Computed values

HfNb2Si2 [P4/mbm, No. 127] / r2SCAN (remark: metallic, and in good metals electrons carry most of the heat) / K/G 1.45 / longitudinal speed of sound 6.50 km/s / speed of sound (transverse waves) 3.89 km/s / mean sound velocity v_m 4.31 km/s / characteristic Debye temperature Θ 505 K / κ_min 1.2 W/(m K)
ordered Sr1.5Ca0.5LaTe3 [C2/m, No. 12] / r2SCAN+rVV10 / minimum calcium–tellurium bond distance d_min 3.20 angstrom / minimum lanthanum–tellurium bond distance d_min 3.24 angstrom / minimum strontium–tellurium bond distance d_min 3.27 angstrom
C15H14N2 [Fdd2, No. 43] / r2SCAN with spin–orbit coupling / valence-band spin-splitting energy 0.00 meV / SOC-induced conduction-band spin splitting 0.00 meV
LaCu5Zn7 [Imm2, No. 44] / r2SCAN / ε_2^inter(3 eV) 8.7 / ε_2^inter(5 eV) 6.7
LiZrNiGa [F-43m, No. 216] / r2SCAN / formation enthalpy -0.5 eV/atom
C6H9KO8 [P2_1, No. 4] / r2SCAN+rVV10 / minimum hydrogen–oxygen bond distance d_min 0.98 angstrom / minimum hydrogen–carbon bond distance d_min 1.09 angstrom / minimum carbon–oxygen bond distance d_min 1.23 angstrom / minimum potassium–oxygen bond distance d_min 2.72 angstrom
C3H10NBr [P21/m] / r2SCAN+rVV10 / electron effective mass m_n* (density of states) 2.3 mₑ / electron effective density of states (Nc) at 300 K 8.8e+19 cm^-3 / gap to the next-higher conduction band 0.31 eV / m_h* 7.1 mₑ / hole DOS mass m_dh 10 mₑ / hole effective density of states (Nv) at 300 K 8.5e+20 cm^-3
NiSbSe [Pmn21] / r2SCAN / N_3d(E_F) of Ni in states/(eV·Ni atom) 0.73 / N_5s(E_F) of Sb in states/(eV·Sb atom) 0.11 / N_5p(E_F) of Sb in states/(eV·Sb atom) 0.28 / N_4p(E_F) of Se in states/(eV·Se atom) 0.34
Co3Ni7 [Amm2, No. 38] / r2SCAN / distance between nearest cobalt atoms 2.43 angstrom / minimum cobalt–nickel bond distance d_min 2.43 angstrom / distance between nearest nickel atoms 2.44 angstrom
AuRu(SO4)2 [P-1, No. 2] / r2SCAN / elastic constant C44 15.4 GPa / elastic constant C55 44.1 GPa / elastic constant C66 52.2 GPa / elastic constant C14 -21.0 GPa / elastic constant C15 28.9 GPa / elastic constant C16 -26.2 GPa
Ge2O3F2 [P-1, No. 2] / r2SCAN / V/N 10 Å³/atom
Na4PbO4 [P-1, No. 2] / r2SCAN with spin–orbit coupling / valence-band spin-splitting energy 0.00 meV / linear spin-splitting coefficient for holes 0.00 eV Å / SOC-induced conduction-band spin splitting 0.00 meV / k-linear conduction-band spin-splitting coefficient 0.00 eV Å
Cs2PdNp3O12 [R-3m, No. 166] / r2SCAN+U / volume magnetization μ_0M 0.037 T
La3Co2Cu [P2_1/c, No. 14] / r2SCAN / Cu 3d PDOS per atom integrated over occupied states 9.7 / band center ε_3d − E_F of occupied Cu states -3.15 eV
FeNi2Ir3 [C2/m, No. 12] / r2SCAN / ω_p 5.04 eV / Fermi-surface rms average of v_F 3.79 ×10⁵ m/s / resistivity–mean free path product (ρλ) 8.55 ×10⁻¹⁶ Ω m² / ħω_p,min 3.33 eV / ω_p,max 6.30 eV / product of bulk resistivity and mean free path (ρ_0λ) along the optimal axis 5.84 ×10⁻¹⁶ Ω m²
BiSbO3 [Pnnm, No. 58] / r2SCAN+rVV10 shifted to the HSE06 gap / static refractive index n(0) 2.25 / optical permittivity ε_opt 5.04 / n(589 nm) 2.35 / optical anisotropy Δn in the long-wavelength limit 0.147 / birefringence at a wavelength of 589 nm 0.184 / Abbe's number 16
Ba3Cu2Sn4 [C2/m] / r2SCAN / R at λ = 450 nm 39 % / R at λ = 550 nm 35 % / R at λ = 633 nm 44 % / R at λ = 650 nm 45 %
FrRb2Au3Sb2 [R-3m] / r2SCAN / r²SCAN energy gap without spin-orbit interaction 1.25 eV
Cu2MgO4 [R3m] / r2SCAN / V/N 10 Å³/atom
MgPt12In3 [P4/mmm] / r2SCAN / mean atoms-in-molecules (AIM) charge on Mg 1.66 e / mean atoms-in-molecules (AIM) charge on Pt -0.43 e / mean atoms-in-molecules (AIM) charge on In 1.15 e
Ba2RhSn6 [P-3m1, No. 164] / r2SCAN / volume-specific absorption cross-section σ_abs/V of a small sphere in H₂O (400–700 nm) 15 μm²/μm³ / volume-specific absorption cross-section σ_abs/V of a small sphere in H₂O (700–1350 nm) 5.1 μm²/μm³
C12H18N2O3S [P-1] / r2SCAN+rVV10 / calculated E_g 4.2 eV
ordered FrBr0.25Cl0.75 [Cmmm, No. 65] / r2SCAN+rVV10 / a-axis hole effective mass 2.6 mₑ / m_h* along c 2.6 mₑ / m_h* (∥ b) 2.9 mₑ
LaIrAuGe2 [P4/nmm] / r2SCAN / G-modulus 40.9 GPa / Young's modulus 111 GPa / Poisson's coefficient ν 0.36 / mass density 11.2 g/cc / hydrostatic bulk modulus 129 GPa / A^U 0.87